Simulation summary

## gas-phase reaction WOI → WO + I
a collision-limit estimate on CCSD(T)//PBE0-D3(BJ) with Lindemann falloff results
remark: not checked against measurements; spin-orbit coupling is treated only roughly; a ground state's spin is unsure
lg(k_upper / s⁻¹) at 300 °C, 100 Pa of N2: -16.9

## gas-phase reaction Si(CH3)3(OH) → Si(CH3)2(OH) + CH3
a collision-limit estimate on ωB97M-V//PBE0-D3(BJ) with Lindemann falloff results
remark: not checked against measurements
lg(k_upper / s⁻¹) at 300 °C, 100 Pa of N2: -17.6

## gas-phase reaction Zn(C2H5)Cl → ZnCl + C2H5
a collision-limit estimate on r2SCAN-D4//PBE0-D3(BJ) with Lindemann falloff results
remark: not checked against measurements
lg(k_upper / s⁻¹) at 300 °C, 100 Pa of N2: -6.7

## gas-phase reaction Nb((CH3)3CN)(N(CH3)2)3 → Nb(N(CH3)2)3 + (CH3)3CN
a collision-limit estimate on ωB97M(2)//PBE0-D3(BJ) with Lindemann falloff results
remark: not checked against measurements; a species has a lower, rearranged form
lg(k_upper / s⁻¹) at 300 °C, 100 Pa of N2: -31.4

## the gas-phase reaction NHCHCHNH → NHCHCHN + H
a collision-limit estimate on ωB97M-V//PBE0-D3(BJ) with Lindemann falloff results
remark: not checked against measurements
lg(k_upper / s⁻¹) at 300 °C, 100 Pa of N2: -17.6

## the gas-phase reaction Al(MeCp)Cl2 → AlCl2 + MeCp
a collision-limit estimate on ωB97M-V//PBE0-D3(BJ) with Lindemann falloff results
remark: not checked against measurements
lg(k_upper / s⁻¹) at 300 °C, 100 Pa of N2: -11.3

## gas-phase reaction POF3 → PF2O + F
a collision-limit estimate on CCSD(T)//PBE0-D3(BJ) with Lindemann falloff results
remark: not checked against measurements
lg(k_upper / s⁻¹) at 300 °C, 100 Pa of N2: -37.3

## gas-phase reaction H2O → OH + H
a collision-limit estimate on CCSD(T)//PBE0-D3(BJ) with Lindemann falloff results
remark: not checked against measurements
lg(k_upper / s⁻¹) at 300 °C, 100 Pa of N2: -36.3

## gas-phase reaction BH2OC(CF3)(CHC(CF3)(O)) → BHOC(CF3)(CHC(CF3)(O)) + H
a collision-limit estimate on ωB97M(2)//PBE0-D3(BJ) with Lindemann falloff results
remark: not checked against measurements
lg(k_upper / s⁻¹) at 300 °C, 100 Pa of N2: -1.3

## gas-phase reaction Al(N(CH3)2)2(CH3) → Al(N(CH3)2)(CH3) + N(CH3)2
a collision-limit estimate on ωB97M(2)//PBE0-D3(BJ) with Lindemann falloff results
remark: not checked against measurements
lg(k_upper / s⁻¹) at 300 °C, 100 Pa of N2: -15.7

## the gas-phase reaction Zr(N(CH3)2)3Cp → Zr(N(CH3)2)3 + Cp
a collision-limit estimate on PBE0-D3(BJ) with Lindemann falloff results
remark: not checked against measurements
lg(k_upper / s⁻¹) at 300 °C, 100 Pa of N2: -15.3

## gas-phase reaction WCl6 → WCl5 + Cl
a collision-limit estimate on PBE0-D3(BJ) with Lindemann falloff results
remark: not checked against measurements; spin-orbit coupling is treated only roughly
lg(k_upper / s⁻¹) at 300 °C, 100 Pa of N2: -1.7

## the gas-phase reaction Hf(N(CH3)2)4 → Hf(CH3NCH2)(N(CH3)2)2 + HN(CH3)2
transition-state theory on r2SCAN-D4//PBE0-D3(BJ) with Lindemann falloff results
remark: the same calculation in ωB97M-V missed its lab check on main-group rates; the saddle lies below the separated products
lg(k_upper / s⁻¹) at 300 °C, 100 Pa of N2: -4.0

## the gas-phase reaction Co(iPr-dad)2 → Co(CH3CH(CH3)NCHCHNCHCH3)(iPr-dad) + CH3, iPr-dad: 1,4-diisopropyl-1,4-diazabutadiene
a collision-limit estimate on ωB97M(2)//PBE0-D3(BJ) with Lindemann falloff results
remark: not checked against measurements
lg(k_upper / s⁻¹) at 300 °C, 100 Pa of N2: -0.5

## gas-phase reaction WF6 → WF5 + F
a collision-limit estimate on ωB97M(2)//PBE0-D3(BJ) with Lindemann falloff results
remark: not checked against measurements
lg(k_upper / s⁻¹) at 300 °C, 100 Pa of N2: -25.5

## gas-phase reaction CH2CHCHCH2 → CH2CHCCH2 + H
a collision-limit estimate on r2SCAN-D4//PBE0-D3(BJ) with Lindemann falloff results
remark: not checked against measurements
lg(k_upper / s⁻¹) at 300 °C, 100 Pa of N2: -18.0

## gas-phase reaction WOBr → WO + Br
a collision-limit estimate on PBE0-D3(BJ) with Lindemann falloff results
remark: not checked against measurements; spin-orbit coupling is treated only roughly; a ground state's spin is unsure
lg(k_upper / s⁻¹) at 300 °C, 100 Pa of N2: -26.5

## gas-phase reaction Zn(C2H5)Br → Zn(C2H5) + Br
a collision-limit estimate on ωB97M(2)//PBE0-D3(BJ) with Lindemann falloff results
remark: not checked against measurements
lg(k_upper / s⁻¹) at 300 °C, 100 Pa of N2: -19.8

## gas-phase reaction Rh2Cl2(CO)4 → Rh2Cl2(CO)3 + CO
a collision-limit estimate on ωB97M(2)//PBE0-D3(BJ) with Lindemann falloff results
remark: not checked against measurements
lg(k_upper / s⁻¹) at 300 °C, 100 Pa of N2: -0.8

## gas-phase reaction Co(EtCp)2 → Co(cyclo[C(CH2)CHCHCHCH])(EtCp) + CH3
a collision-limit estimate on ωB97M(2)//PBE0-D3(BJ) with Lindemann falloff results
remark: not checked against measurements; far from the other functionals; a ground state's spin is unsure
lg(k_upper / s⁻¹) at 300 °C, 100 Pa of N2: 1.6

## gas-phase reaction Zr(CH3)2Cp2 → Zr(CH3)Cp2 + CH3
a collision-limit estimate on ωB97M-V//PBE0-D3(BJ) with Lindemann falloff results
remark: not checked against measurements
lg(k_upper / s⁻¹) at 300 °C, 100 Pa of N2: -5.0

## the gas-phase reaction CH3C(CH2)NCH2 → CH3CCH2 + CH2N
a collision-limit estimate on ωB97M(2)//PBE0-D3(BJ) with Lindemann falloff results
remark: not checked against measurements
lg(k_upper / s⁻¹) at 300 °C, 100 Pa of N2: -13.6

## the gas-phase reaction CH3CH2CH3 → CH3CHCH3 + H
a collision-limit estimate on r2SCAN-D4//PBE0-D3(BJ) with Lindemann falloff results
remark: not checked against measurements
lg(k_upper / s⁻¹) at 300 °C, 100 Pa of N2: -17.5

## gas-phase reaction WO2Cl → WO2 + Cl
a collision-limit estimate on ωB97M-V//PBE0-D3(BJ) with Lindemann falloff results
remark: not checked against measurements; spin-contaminated
lg(k_upper / s⁻¹) at 300 °C, 100 Pa of N2: -29.3